Simulation summary

When C9H10AgNO3 (space group P2_1, No. 4) is calculated with r²SCAN+rVV10, the pressure coefficient of the band gap dE_g/dP is -222 meV/GPa, the calculated slope of E_g versus the natural logarithm of volume is 3.33 eV, the calculated volume deformation potential of the minimum direct band gap is 2.53 eV and the bulk modulus is 15.0 GPa.